| compound | theory | remark | reaction threshold energy from thermochemistry at 0 K [eV] |
|---|---|---|---|
| the gas-phase dissociative electron attachment e⁻ + BFCl → BCl + F⁻ | B2GP-PLYP-D3(BJ)//ωB97X-D3(BJ) | not checked against measurements | 2.12 |